With DFT-LDA, we obtain for the (1 0 0) TiRh2Al surface (I4/mmm) (4.1 Å film) a WF of 4.44 eV. With r²SCAN, we obtain for the (1 0 0) Y2ScIn2 surface (P4/mbm) (15.6 Å film) a WF of 3.39 eV. Calculations on the (001) surface of VIr2 (I41/amd) (11.5 Å film) with r²SCAN yield a WF of 5.10 eV. Calculations on the (1 0 0) CaAg2Ga surface (Pnma) (3.9 Å film) with MS-B86bl yield a WF of 2.62 eV. Calculations on the (0 1 0) Zr2IrZn surface (P2_1/m) (8.6 Å film) with SG4 yield a WF of 3.85 eV. Calculations on the (1 1 0) Pt3Ni7 surface (Pmm2) (4.2 Å film) with HSE (remark: doubtful: the cells may be in different spin or electronic states, so their differences needn't come from the stated change) yield a WF of 4.78 eV. With TM, we obtain for the (100) surface of AgAl3 (P4/nmm) (5.7 Å film) a WF of 4.13 eV. Calculations on the (1 1 0) FeZn2 surface (I4/mmm) (5.5 Å film) with r²SCAN yield a WF of 4.28 eV.